DFT results

scalar-relativistic CCSD(T) gives an isolated pair of neutral Be and Ni atoms (lowest electronic state found, relative to the separate atoms) (remark: not checked against measurements) a pair potential V(r) at r = 0.8 Å of 43.39 eV, a pair potential V(r) at r = 0.9 Å of 24.91 eV, a pair potential V(r) at r = 1 Å of 14.47 eV, a pair potential V(r) at r = 1.1 Å of 8.331 eV, a pair potential V(r) at r = 1.2 Å of 4.556 eV and a pair potential V(r) at r = 1.3 Å of 2.165 eV. HSE06 gives the polar Pca2₁ phase of ZrO2 with 3.12 cat.% Sc and 3.12 cat.% Ta (stress-free, one Zr30ScTaO64 SQS, monodomain, 1 = long axis, 3 = polarization direction with fluorite as the nonpolar reference) (remark: not checked against measurements) a stiffness matrix element C11 of 346 GPa, a stiffness matrix element C22 of 402 GPa, a stiffness matrix element C33 of 395 GPa, a stiffness matrix element C23 of 129 GPa, a stiffness matrix element C13 of 97 GPa and a stiffness matrix element C12 of 131 GPa. transition-state theory on RPBE//r2SCAN+rVV10 gives the reaction O-GaMe2* + NH3 → O-GaMe(NH2)* + CH4 (co-reactant's ligand exchange; following O-H* + GaMe3 → O-GaMe2* + CH4; the grafted Ga is bonded to one O and one OH of the surface) on hydroxylated (101) surface of α-cristobalite SiO2, 4.9 OH nm⁻², all single silanols (periodic surface cell, 1.63 nm²) (remark: r2SCAN+rVV10 missed its lab check on barriers) a lg(k/s⁻¹), adsorbed state → TS, at 400 °C of 1.4. RPBE ΔSCF on r2SCAN+rVV10 geometries predicts that an F atom (bonded to 3 Mo of the surface) of reacted CF2 (split into CF (on Mo) and F (on Mo)) on bare Mo(110) surface (0.89 nm⁻² coverage) (remark: not checked against measurements; other products may be lower) has a F 1s CLS vs. C-bonded F in gas-phase CF2 (WF of the adsorbate-free surface added) of -6.31 eV. r2SCAN+rVV10 predicts that Pca2₁ HfO2 with 3.12% Ca on cation sites, compensated by vacancies on 1.56% of O sites ((001) film, +2% biaxial strain, one Hf31CaO63 SQS) has a mean net Bader charge of Ca of 1.58 e, a mean net Bader charge of Hf of 2.73 e and a mean net Bader charge of O of -1.37 e. ωB97X-D3(BJ) predicts that the gas-phase abstraction reaction of MoO2Cl2 with SiCl3 to give MoO2Cl and SiCl4 has a Hirshfeld charge q(Mo) in the first product of 0.86 e, a Si–Cl internuclear separation for the new bond in the second-listed product of 2.02 Å, a Mayer bond order between the newly bonded Si and Cl atoms in the second product of 1.25 and a Hirshfeld atomic charge of Si in the second reaction product of 0.34 e. rev-vdW-DF2 predicts that solid Ti(C4H9O)(C6H6NO)2(OiPr) (C4H9O has SMILES CC(C)C[O-], C6H6NO has SMILES [O-]Cc1ccccn1) (molecular crystal, SG P21/c, 4 f.u./primitive cell) has a D_calc of 1.316 g/cm3 and a lattice parameter (unique axis) of 12.376 Å. r2SCAN+rVV10 gives a free-standing (-101) film of 8 cation layers cut from monoclinic (P21/c) ZrO2 (with 3 H2O taken up on each face per 35 Å² cell) (remark: not checked against measurements) a mean surface M–(μ_3-OH) distance of 2.32 Å, an average Bader charge of surface OH bonded to 3 cations of -0.71 e, an average metal–H2O bond length of surface μ_1-H2O of 2.29 Å and a net Bader charge averaged over surface H2O units each bonded to 1 metal ion of -0.02 e. r2SCAN-D4/SMD//B3LYP-D4 with no outer waters gives the aqueous complexation reaction [Ga(H2O)6]³⁺ + C2H3N4⁻ = [Ga(C2H4N4)(OH)(H2O)4]²⁺ + H2O (ligand, in any protonation state: 3-amino-1,2,4-triazole) (remark: the same calculation in ωB97M-V/SMD missed its lab check; the method's mean absolute error on like measurements is 8.8 log units) a base-10 logarithm of the binding constant K at 25 °C of 25.3. r2SCAN-D4//ωB97X-D3(BJ) gives F atom loss from gaseous ClF5 to form ClF4 (remark: not checked against measurements) a bond dissociation energy (BDE) at 0 K of 1.72 eV. r²SCAN gives Cl substituting for Al at the Σ3 (111)[1-10] symmetric tilt grain boundary in IrAl with the CsCl structure (one solute per 0.62 nm² of boundary area) (remark: not checked against measurements; the fracture surfaces are metastable) a Δ(2γ_int) per solute atom in the Rice-Wang model, solute at its most stable site on either fracture surface (negative = embrittling) of -3.64 eV, a ΔW_sep (solute at its lowest-energy fracture-surface site) of -0.94 J m-2 and a surface segregation energy from a substitutional site in bulk IrAl, solute at its most stable site on either fracture surface (negative if bound) of -5.77 eV. ωB97M-V//ωB97X-D3(BJ) gives gaseous NiO2 (name: nickel dioxide) (remark: not checked against measurements; the double hybrid and the other functionals disagree; a ground state's spin is unsure; spin-contaminated) a vertical detachment energy (VDE) of the anion of 3.24 eV.